{"formula": "F-terminated m-HfO2(-111) (18.3 F nm⁻²)", "case": "Hf atom (in HfI3; bonded to 3 I, and to 3 F of the surface) of reacted HfI4 (split into HfI3 (on F) and I (on Hf)), adsorbed at a surface density of 0.76 × 10¹⁴ per cm²", "xc": "r2SCAN ΔSCF on r2SCAN+rVV10 geometries", "remark": "not checked against measurements; the surface is metastable, as it has a lower form; other products may be lower; less sure for a transition metal in a compound", "Hf 4f7/2 BE shift from Hf with 4 bonded I neighbors in HfI4 vapor [eV]": -0.22, "initial-state contribution to the Hf 4f7/2 core-level shift relative to Hf bonded to 4 I in gas-phase HfI4 [eV]": 0.39, "Hf 4f7/2 BE shift due to final-state effects, referenced to Hf with 4 bonded I neighbors in HfI4 vapor [eV]": -0.61}